Calculated properties

Rh₅Ti₃ [Pbam], r2SCAN-relaxed structure, c < a < b by LAK -> specific Sharvin conductance, (111) plane 0.387 ×10¹⁵ S/m²
BiNi₂Y₅ [I4/mcm], r2SCAN-relaxed structure by HSE06 -> specific Sharvin conductance, (001) plane 0.217 ×10¹⁵ S/m², specific Sharvin conductance, (100) plane 0.235 ×10¹⁵ S/m², specific Sharvin conductance, (110) plane 0.222 ×10¹⁵ S/m², specific Sharvin conductance, (101) plane 0.238 ×10¹⁵ S/m², specific Sharvin conductance, (111) plane 0.229 ×10¹⁵ S/m²
YZn₃ [Pnma], r2SCAN-optimized geometry with lattice parameters b < a < c by r2SCAN -> specific Sharvin conductance, (111) plane 0.465 ×10¹⁵ S/m²
As₂CuY [P4/nmm], r2SCAN-relaxed structure by LAK -> specific Sharvin conductance, (001) plane 0.0750 ×10¹⁵ S/m², specific Sharvin conductance, (100) plane 0.490 ×10¹⁵ S/m², specific Sharvin conductance, (110) plane 0.420 ×10¹⁵ S/m², specific Sharvin conductance, (101) plane 0.457 ×10¹⁵ S/m², specific Sharvin conductance, (111) plane 0.405 ×10¹⁵ S/m²